| compound | space group | system | functional | remark | result |
|---|---|---|---|---|---|
| Ba3US7 | Imm2 | - | r2SCAN | the magnetic order is undecided | largest atomic moment 1.91 μB; magnetisation 0.08 T |
| AlTeI | Pnnm | - | r2SCAN+rVV10 | - | density 4.33 g/cm³; energy above competing phases 6 meV/atom; cohesive energy 3.21 eV/atom |
| KBiO2 | C2/c | gap: HSE06, wavelength: 589, thickness: 500 | r2SCAN with independent particles and HSE06's gap, where absorption reaches 1 per μm | 0.78 eV above the gap | photon energy at which absorption reaches 1 per μm 3.64 eV |
| Ruddlesden-Popper NaYTiO4 | Pbcm | - | r2SCAN | - | density 4.27 g/cm³; energy above competing phases 23 meV/atom; cohesive energy 6.29 eV/atom |
| SrSn2 | P-3m1 | - | r2SCAN+rVV10 | - | elongation of the equilibrium shape 1.03; flatness of the equilibrium shape 1; share of the equilibrium shape on its main form of face 33 %; mean surface energy of the equilibrium shape 0.671 J/m²; formation energy of a 5 nm particle -0.447 eV per atom; sphericity of the equilibrium shape 0.95 |
| Cu3Ga | P63/mmc | - | r2SCAN+rVV10 | - | magnetic moment 0.00 μB per atom |
| Cu16Mo7O32Te | I222 | - | r2SCANh | - | calculated band gap 1.45 eV |
| (100) Mn6Ga2N surface | Fm-3m | slab: large | RPBE | relaxed again into space group I4/mmm | adsorption energy of H by RPBE -0.64 eV; adsorption energy of N by RPBE -2.06 eV; adsorption energy of H less that of N by RPBE 1.43 eV |
| Sc3ZrO6 | P21/m | - | r2SCAN | - | bulk modulus 200 GPa |
| (100) Ho3Cu3Sb4 surface | I-43d | - | r2SCAN | may be polar | surface energy 1.15 J/m² |
| Ga2SeS | R3m | - | r2SCAN+rVV10 | - | calculated least direct gap 1.72 eV |
| FeCo6Al5 | P-3m1 | - | r2SCAN | - | volume 11.4 Å³ per atom |
| Ca5Pb2HgBr16 | Cm | NM calculation | HSEsol | - | formation energy -1.70 eV per atom |
| Sm2(CN2)3 | C2/m | - | the study of doping limits (r2SCAN+rVV10, against HSE06's band edges) | - | n-type doping limit below the conduction-band bottom -0.41 eV; p-type doping limit above the valence-band top 1.04 eV |
| AlGeTe3 | P-31m | - | G0W0@r2SCAN (with r2SCAN's spin-orbit coupling added) | - | calculated least direct gap by G0W0 with spin-orbit coupling 1.75 eV; calculated excess of the least direct gap over the band gap by G0W0 with spin-orbit coupling 0.09 eV |
| Nb2C | P-3m1 | neutral C vacancy | r2SCAN with the RPA's correction | - | energy of a vacancy of C with the RPA's correction 3.22 eV |
| HfTiC2 | R-3m | dilute Pb solute | r2SCAN | - | heat of solution of Pb 6.15 eV; heat of solution of Pb at saturation 6.15 eV; change of volume by one atom of Pb 21.2 Å³ |
| Zr5Pb3B | P63/mcm | (21-30) surface | r2SCAN | - | work function 4.26 eV |
| rocksalt hafnium nitride | Fm-3m | dilute Sn solute | r2SCAN | - | heat of solution of Sn on N's site 7.66 eV; heat of solution of Sn on N's site at saturation 7.95 eV; change of volume by one atom of Sn on N's site 23.3 Å³ |
| Mg2NbN3 | C2/c | - | MS2 | - | density 4.17 g/cm³ |
| Ag2GeS3 | P21/c | - | r2SCAN | - | magnetic moment 0.00 μB per atom |
| (11-22) Ca10Pb3Bi3 surface | P-62m | - | r2SCAN+rVV10 | - | surface energy 0.76 J/m² |
| Mg2HgSe3 | Cc | - | r2SCAN+rVV10 | - | volume 26.9 Å³ per atom |
| CdHf23N12 | Pmm2 | NM calculation | r2SCAN | - | formation energy -1.25 eV per atom |
| chalcopyrite copper aluminum diselenide | - | Zr-on-Al substitution | the study of a defect in HSE06 (with r2SCAN's lattice and size correction) | - | defect's deepest level by HSE06, from the nearer band edge 0.95 eV; Zr's donor level below the conduction-band bottom, by HSE06 0.95 eV |
| ScPt7 | Fm-3m | - | r2SCAN | - | shear modulus 71 GPa; Young's modulus 195 GPa |
| stannite-type Cu2CdGeTe4 | - | neutral missing Te atom | r2SCAN+rVV10 | - | change of the net moment by a vacancy 0.00 μB |
| La2Sc2Si2O | I4/mmm | - | r2SCAN | - | magnetic moment 0.24 μB per atom |
| NiAs-type nickel(II) sulfide | - | Ni interstitial | r2SCAN | - | binding energy of one added Ni atom -1.83 eV; volume that one added Ni atom takes up 13.0 Å³; change of the cell's net moment with one Ni atom added 0.00 μB |
| wolframite-type scandium niobate | P2/c | N interstitial | r2SCAN | - | binding energy of one added N atom -4.38 eV; volume that one added N atom takes up 9.5 Å³; change of the cell's net moment with one N atom added 1 μB |
| TiMo2B2 | P4/mbm | (211) surface | r2SCAN | - | surface energy 3.24 J/m² |
| Cu2In2Se3S | C2 | - | a search for surface states (r2SCAN+rVV10) | may differ on a face or cut of like energy | calculated reach of empty surface states into the gap 0.00 eV; calculated reach of filled surface states into the gap 0.00 eV; calculated part of the gap that surface states fill 0.00 eV |